Calculated properties

[r2SCAN meta-GGA] AgCu₃F₆ (C2/m): magnetic moment = 0.20 μB/atom
[r2SCAN+rVV10] Fr₂NaScBr₆ (Fm3̄m): electron density of states mass = 9.8 m_e, effective density of conduction states at 300 K = 7.7e+20 per cm³, distance to the next conduction band = 0.00 eV, hole mass = 1.8 m_e, hole density of states mass = 7.1 m_e, effective density of valence states at 300 K = 4.7e+20 per cm³